Computed values

C₁₆H₂₄Mn₂N₂O₁₀ (space group P1̄) / r²SCAN+rVV10 / hole DOS mass mdh: 6.7 mₑ / valence-band effective DOS at 300 K: 4.4e+20 cm^-3 / E(VB) − E(VB−1) in the spin channel of the valence-band maximum: 1.35 eV
Ba1 Br4 Hg1 Mn1 (space group P2₁/m) / r²SCAN+U+rVV10 / hole DOS mass mdh: 6.6 mₑ / valence-band effective DOS at 300 K: 4.2e+20 cm^-3 / E(VB) − E(VB−1) in the spin channel of the valence-band maximum: 0.00 eV
Cu2 F8 Sr1 (space group C2/m) / r²SCAN+rVV10 / hole DOS mass mdh: 12 mₑ / valence-band effective DOS at 300 K: 1e+21 cm^-3 / energy offset between the first and second valence bands: 0.02 eV
Be1 F12 Sb2 (space group P1) / r²SCAN+rVV10 / hole DOS mass mdh: 19 mₑ / valence-band effective DOS at 300 K: 2e+21 cm^-3 / energy offset between the first and second valence bands: 0.03 eV
CrPaTe4 (space group C2/m) / r²SCAN+rVV10 / hole DOS mass mdh: 2.0 mₑ / valence-band effective DOS at 300 K: 6.8e+19 cm^-3 / E(VB) − E(VB−1) in the spin channel of the valence-band maximum: 0.04 eV
F4 Ge1 Zn1 (space group C2/c) / r²SCAN+rVV10 / hole DOS mass mdh: 1.8 mₑ / valence-band effective DOS at 300 K: 6.2e+19 cm^-3 / energy offset between the first and second valence bands: 1.36 eV
Ag1 Cl6 Pd1 (space group C2/c) / r²SCAN+rVV10 / hole DOS mass mdh: 5.8 mₑ / valence-band effective DOS at 300 K: 3.5e+20 cm^-3 / E(VB) − E(VB−1) in the spin channel of the valence-band maximum: 0.15 eV
KTe2F9 (space group P-1) / r²SCAN+rVV10 / hole DOS mass mdh: 4.8 mₑ / valence-band effective DOS at 300 K: 2.6e+20 cm^-3 / energy offset between the first and second valence bands: 0.06 eV
gypsum (CaSO₄·2H₂O) / r²SCAN+rVV10 / hole DOS mass mdh: 8.1 mₑ / valence-band effective DOS at 300 K: 5.8e+20 cm^-3 / energy offset between the first and second valence bands: 0.01 eV
Cl2 S2 Sm1 Y1 (space group Pmm2) / r²SCAN+rVV10 / hole DOS mass mdh: 1.8 mₑ / valence-band effective DOS at 300 K: 6.2e+19 cm^-3 / energy offset between the first and second valence bands: 0.15 eV
Br2 Se2 Th1 (space group C2/m) / r²SCAN+rVV10 / hole DOS mass mdh: 6.9 mₑ / valence-band effective DOS at 300 K: 4.5e+20 cm^-3 / energy offset between the first and second valence bands: 0.39 eV
Fe3(O2)4(PO4)2 (space group P-1) / r²SCAN+U+rVV10 / hole DOS mass mdh: 13 mₑ / valence-band effective DOS at 300 K: 1.1e+21 cm^-3 / E(VB) − E(VB−1) in the spin channel of the valence-band maximum: 0.27 eV
Br1 Cl1 I2 Ti2 (space group Pmn2₁) / r²SCAN+U+rVV10 / hole DOS mass mdh: 18 mₑ / valence-band effective DOS at 300 K: 1.9e+21 cm^-3 / E(VB) − E(VB−1) in the spin channel of the valence-band maximum: 0.00 eV
LiCl5 (space group Cm) / r²SCAN+rVV10 / hole DOS mass mdh: 5.2 mₑ / valence-band effective DOS at 300 K: 3e+20 cm^-3 / energy offset between the first and second valence bands: 0.35 eV
F6 In2 Si1 (space group Fmmm) / r²SCAN+rVV10 / hole DOS mass mdh: 1.5 mₑ / valence-band effective DOS at 300 K: 4.8e+19 cm^-3 / energy offset between the first and second valence bands: 2.36 eV
Cl1 O3 Sb1 Te1 (space group Pnma) / r²SCAN+rVV10 / hole DOS mass mdh: 3.6 mₑ / valence-band effective DOS at 300 K: 1.7e+20 cm^-3 / energy offset between the first and second valence bands: 0.00 eV
In1 S1 (space group C2/m) / r²SCAN+rVV10 / hole DOS mass mdh: 0.70 mₑ / valence-band effective DOS at 300 K: 1.5e+19 cm^-3 / energy offset between the first and second valence bands: 1.12 eV
Ag1 Cr1 F1 O3 (space group C2/m) / r2SCAN meta-GGA / hole DOS mass mdh: 6.7 mₑ / valence-band effective DOS at 300 K: 4.3e+20 cm^-3 / energy offset between the first and second valence bands: 0.34 eV
Br12 Ca5 Sr1 (space group C2/m) / r²SCAN+rVV10 / hole DOS mass mdh: 1.4 mₑ / valence-band effective DOS at 300 K: 4.3e+19 cm^-3 / energy offset between the first and second valence bands: 0.33 eV
Cl4 In1 (space group C2/m) / r²SCAN+rVV10 / hole DOS mass mdh: 15 mₑ / valence-band effective DOS at 300 K: 1.5e+21 cm^-3 / energy offset between the first and second valence bands: 0.01 eV
Ge1 Te4 U1 (space group Cmc2₁) / r²SCAN+rVV10 / hole DOS mass mdh: 6.5 mₑ / valence-band effective DOS at 300 K: 4.1e+20 cm^-3 / E(VB) − E(VB−1) in the spin channel of the valence-band maximum: 0.00 eV
O13 Te5 Tm2 (space group P1̄) / r²SCAN+rVV10 / hole DOS mass mdh: 3.5 mₑ / valence-band effective DOS at 300 K: 1.7e+20 cm^-3 / energy offset between the first and second valence bands: 0.10 eV
F1 I1 Mn1 (space group P2₁/c) / r²SCAN+U+rVV10 / hole DOS mass mdh: 9.2 mₑ / valence-band effective DOS at 300 K: 7e+20 cm^-3 / E(VB) − E(VB−1) in the spin channel of the valence-band maximum: 0.00 eV
Ag1 S2 (space group C2/m) / r²SCAN+rVV10 / hole DOS mass mdh: 2.7 mₑ / valence-band effective DOS at 300 K: 1.1e+20 cm^-3 / energy offset between the first and second valence bands: 0.01 eV
Ga1 Se2 (space group P1̄) / r²SCAN+rVV10 / hole DOS mass mdh: 5.1 mₑ / valence-band effective DOS at 300 K: 2.8e+20 cm^-3 / energy offset between the first and second valence bands: 0.96 eV
BiAsN (space group Cm) / r²SCAN+rVV10 / hole DOS mass mdh: 2.7 mₑ / valence-band effective DOS at 300 K: 1.1e+20 cm^-3 / energy offset between the first and second valence bands: 0.66 eV
Ag1 Au1 F4 (space group C2/c) / r²SCAN+rVV10 / hole DOS mass mdh: 6.2 mₑ / valence-band effective DOS at 300 K: 3.9e+20 cm^-3 / energy offset between the first and second valence bands: 0.00 eV
Bi4 S1 Te5 (space group Cm) / r²SCAN+rVV10 / hole DOS mass mdh: 0.26 mₑ / valence-band effective DOS at 300 K: 3.3e+18 cm^-3 / energy offset between the first and second valence bands: 0.65 eV
Br1 I1 S2 Zr1 (space group P1̄) / r²SCAN+rVV10 / hole DOS mass mdh: 3.8 mₑ / valence-band effective DOS at 300 K: 1.9e+20 cm^-3 / energy offset between the first and second valence bands: 0.29 eV
Ge1 I6 Np1 (space group C2/m) / r²SCAN+rVV10 / hole DOS mass mdh: 1.4 mₑ / valence-band effective DOS at 300 K: 4.1e+19 cm^-3 / E(VB) − E(VB−1) in the spin channel of the valence-band maximum: 0.26 eV
Mg3In2F8 (space group C2/m) / r²SCAN+rVV10 / hole DOS mass mdh: 2.3 mₑ / valence-band effective DOS at 300 K: 9e+19 cm^-3 / energy offset between the first and second valence bands: 1.26 eV
I2 S2 Ti1 (space group C2/m) / r²SCAN+rVV10 / hole DOS mass mdh: 4.1 mₑ / valence-band effective DOS at 300 K: 2.1e+20 cm^-3 / energy offset between the first and second valence bands: 0.01 eV